[HSE06-D3(BJ)//r2SCAN+rVV10] clean, unfunctionalized surface of amorphous Al2O3, reaction [C6H6N]* + HfCl4 → Cl* + [C6H6N]HfCl3 at a full inhibitor layer of aniline (bound by aniline → C6H6N* + H*; 2.7 per nm²), less one molecule per cell,, 1.11 nm² supercell (remark: not checked against measurements; one patch of a glass that a learned potential made): overall energy change of reaction from isolated reactants to isolated products = 0.36 eV
[HSE06-D3(BJ)//r2SCAN+rVV10] amorphous Si3N4 with 4.3 NH2 and 4.3 NH per nm², carrying the product of N-H* + Ru(dmpd)2 → N-Ru(dmpd)* + Hdmpd, reaction Ru(dmpd)* + H2 → RuH* + Hdmpd, 1.16 nm² cell (remark: not checked against measurements; its edge-sharing tetrahedra may be unusually reactive; one patch of a glass that a learned potential made; the precursor's own reaction is doubtful; the slab has a lower form): reaction energy from the separated reactants to the adsorbed products = 0.34 eV, overall energy change of reaction from isolated reactants to isolated products = 2.24 eV, E_des of the gaseous product = 1.90 eV
[rev-vdW-DF2//r2SCAN+rVV10] wurtzite CoO(0001) with 5.7 bridging OH per nm² (a model of cobalt's native oxide), reaction O-H* + Hf(NMe2)4 → O-Hf(NMe2)3* + HNMe2 (Hf(NMe2)4 = tetrakis(dimethylamido)hafnium) at a full inhibitor layer of butylphosphonic acid (bound by BuPO3H2 → PC4H10O3* + H*; 2.8 per nm²), 1.40 nm² cell (remark: not checked against measurements; a product has no bond to the surface, and might desorb; a surface atom is drawn up, over an unknown barrier; other bonds change too; this method nearly closes the oxide's gap): reaction energy from the separated reactants to the adsorbed products = -1.91 eV, overall energy change of reaction from isolated reactants to isolated products = -1.38 eV
[optB88-vdW//r2SCAN+rVV10] bare TiC(100), reaction Hf(NEtMe)4 → Hf(NEtMe)3* + NEtMe* (Hf(NEtMe)4 = tetrakis(ethylmethylamido)hafnium), 1.21 nm² cell (remark: not checked against measurements): reaction energy from the separated reactants to the adsorbed products = -2.17 eV